Computed values

| crystal | symmetry | system | functional | remark | result |
|---|---|---|---|---|---|
| tetragonal Ga₄Ti₂Lu | I4/mmm | - | HSE06 | - | calculated band gap 0.0 eV |
| orthorhombic CClF₃ (chlorotrifluoromethane) | Cmc2₁ | at 4 GPa | r2SCAN+D3(BJ) | - | volume 13 Å³/atom |
| monoclinic GaFrS₂ | C2/c | - | PBEsol | - | hole mass (harmonic mean over directions) 2.324 m_e; shear modulus (Hill average) 7.71 GPa; Young's modulus (Hill average) 19.89 GPa; Poisson's ratio (Hill average) 0.291; longitudinal speed of sound in a polycrystal 2.347 km/s |
| tetragonal InMn₂CuTe₄ | I-42m | - | r2SCAN | - | mean electron mass 0.62 m_e |
| rhombohedral Ir₄P₄TeSe₃ | R3 | - | PBEsol | - | lowest optical phonon at the zone centre (negative if imaginary) 120.1 cm⁻¹; mean electronic relative permittivity 16.73; long-wavelength refractive index (mean over directions) 4.090 |
| rhombohedral YBa₂SbO₆ | R-3 | - | HSE06 | doubtful: it includes the strain energy of another functional's geometry | energy of formation -2.8 eV/atom |
| trigonal Rh₉V₂Hf | P-3m1 | +0.8% biaxial strain in the (0001) plane | MACE-MPA-0 (machine-learned potential) | without LO-TO splitting | top optical phonon 228 cm-1 |
| monoclinic Mo₅NbZr₂ | C2/m | - | PBEsol | - | volume 17 Å³/atom |
| Zr2CN4 | P-3m1 | - | RPA@r2SCAN | - | energy of formation -1.1 eV/atom |
| α-Ti | P63/mmc | -2.4% biaxial strain in the (10-10) plane | PET-MAD-S 1.6 (machine-learned potential) | - | energy relative to the unstrained cell 5.912 meV/atom; mean in-plane stress, positive in tension -2.145 GPa |
| SrNiCu2 | R-3m | - | PBEsol | - | elastic constant C13 20.62 GPa; elastic constant C33 107.9 GPa; elastic constant C44 13.86 GPa; Drude plasma energy (mean over directions) 4.723 eV; Drude plasma energy (in the basal plane) 5.278 eV; Drude plasma energy (along c) 3.348 eV |
| PtRh2Al4 | Cmmm | - | r2SCAN | - | density 8.110 g/cm³; mean distance to the nearest neighbour 2.567 Å; lattice constant a 5.801 Å; lattice constant b 8.525 Å; lattice constant c 4.213 Å; mean distance from the Pt site to its 12 nearest neighbours 2.716 Å |
| orthorhombic Mg₂BaO₃ | Immm | - | PET-OMat-S (machine-learned potential) | - | mean lattice thermal conductivity at 300 K 7.676 W/(m K); mean lattice thermal conductivity at 300 K with a single isotope of each element 7.802 W/(m K) |
| trigonal PbRaTeO₆ | P312 | - | PET-MAD-S 1.6 (machine-learned potential) | - | elastic constant C44 40.34 GPa; Poisson's ratio (Hill average) 0.290; longitudinal speed of sound in a polycrystal 4.223 km/s; transverse speed of sound in a polycrystal 2.297 km/s; elastic Debye temperature 295.4 K |
| hexagonal BiNiPd | P-62m | - | HSE06 | - | calculated band gap 0.0 eV |
| monoclinic Cd₂ZnMgTe₄ | Pm | - | HSE06 | - | volume 33 Å³/atom |